YbZnPb, (10-10) slab, about 8 Å thick, with Hg for the outermost Zn
functional: DFT (PBEsol)
computed VBM–CBM gap: 0.0 eV

InGa5N6(100) surface (No. 5), 9.7 Å film
functional: r2SCAN meta-GGA
ionization potential (IP): 6.0 eV

Zr2Te (No. 12), neutral Zr_Te center (site 2 of 2), 36-atom cell
functional: HSE06 hybrid DFT
density of states within about 0.4 eV of the Fermi energy: 0.592 states/eV per atom

AgCuNiSn (No. 40)
functional: HSE06 hybrid DFT
density of states within about 0.4 eV of the Fermi energy: 0.309 states/eV per atom

MgS2 (No. 205)
functional: DFT (PBEsol)
mean atomic volume: 19 A^3/atom

Cs2Se2O5 (No. 1), neutral v_O center (site 4 of 5), 27-atom cell
functional: HSE06 hybrid DFT
computed largest gap near EF: 3.199 eV
computed electronic gap between occupied and empty levels: 3.199 eV

YFeF6 (No. 225)
functional: r2SCAN+rVV10
net magnetization: 0.6 μB/atom

Sc6In2O (No. 225)
functional: r2SCAN meta-GGA
density of states within about 0.4 eV of the Fermi energy: 1.027 states/eV per atom

Ga2BN3(100) surface (No. 44), 5.9 Å film
functional: DFT (PBEsol)
γ_surf: 1.6 J/m²

Y2Cr2CSi2 (No. 12), neutral Cr_Y center, 28-atom cell, from the pure elements
functional: DFT (PBEsol)
formation energy E_f: 3.5 eV

Ca3Al2O6(101) surface (No. 139), 3.6 Å film
functional: DFT (PBEsol)
ionization potential (IP): 5.5 eV

Cs2Rb2HgBi2 (R-3m), (11-20) surface, 12.7 Å film
functional: DFT-LDA
ionization potential (IP): 2.8 eV

LiCuAl2Se4 (No. 121)
functional: PET-MAD-S 1.6 (machine-learned potential)
G_Hill: 24.53 GPa
isotropic Young's modulus in the Voigt–Reuss–Hill (VRH) scheme: 63.72 GPa
elastic stiffness c11: 73.46 GPa
elastic stiffness c12: 45.99 GPa
elastic stiffness c13: 41.11 GPa
elastic stiffness c33: 72.30 GPa

Sr2Pb4I5Br7 (No. 6)
functional: rVV10
mean atomic volume: 39 A^3/atom

Ba3CuIn(010) surface (No. 12), 8.6 Å film
functional: HSEsol
remark: doubtful: it includes the strain energy of another functional's geometry
γ_surf: 0.3 J/m²

MnBiS2Br (C2/m), (100) surface, 18.7 Å film
functional: HSE06 hybrid DFT
remark: not the ground state
electron affinity: 3.7 eV

TlCl (Fm-3m), (001) surface, 12.7 Å film
functional: r2SCAN meta-GGA
electron affinity: 2.3 eV

LaAuS2(001) surface (No. 51), 5.8 Å film
functional: HSE06 hybrid DFT
γ_surf: 0.2 J/m²

Ca3Ir2Ga (No. 167), neutral Ir_i center, 24-atom cell, from the pure elements
functional: HSE06 hybrid DFT
remark: doubtful: it includes the strain energy of another functional's geometry
formation energy E_f: 0.0 eV

LaPdIn(10-10) surface (No. 189), 19.7 Å film
functional: PET-OMat-S (machine-learned potential)
γ_surf: 0.9 J/m²

Co7Ge3 (C2/m), (100) surface, 12.0 Å film
functional: HSE06 hybrid DFT
net magnetization: 1.1 μB/atom

ScHfPd4Ga2 (No. 187), Zr_Hf center, 1 in 4
functional: HSE06 hybrid DFT
ΔE_sub: 0.0 eV

Sc2NbSi2 (No. 127), Hf_Sc center, 1 in 12
functional: DFT (PBEsol)
density of states within about 0.4 eV of the Fermi energy: 0.759 states/eV per atom

Li2PdBr6 (No. 162), isolated sheet, 4 layers
functional: r2SCAN meta-GGA
ionization potential (IP): 7.3 eV

Cu2HgSiS2Se2(110) surface (No. 42), 13.9 Å film
functional: rMS-RPBEl
electron affinity: 5.2 eV

CaHgBr2 (No. 166)
functional: DFT (PBEsol)
mean atomic volume: 40 A^3/atom

Ta3Ru (No. 123)
functional: r2SCAN meta-GGA
density of states within about 0.4 eV of the Fermi energy: 0.474 states/eV per atom

In2Ga4AsSb5 (P3m1)
functional: HSE06 hybrid DFT
computed electronic gap between occupied and empty levels: 0.145 eV

Sc3Ir2Cu (P4/mmm), (110) surface, 8.9 Å film
functional: HSE06 hybrid DFT
electron work function: 3.9 eV

Zr4InN3 (P63/mmc), C substituting for N (site 2 of 2), 1 in 18
functional: r2SCAN meta-GGA
ΔE_sub: 1.3 eV

Cd3Sn3WO12 (No. 146), neutral v_Cd center, 38-atom cell
functional: r2SCAN+D3(BJ)
total magnetization of the cell: 2 μB
maximum spin magnetic moment on a single atom: 0.690 μB

VCr3 (Cmcm), (001) surface, 4.0 Å film
functional: r2SCAN meta-GGA
density of states within about 0.2 eV of the Fermi energy: 1.301 states/eV per atom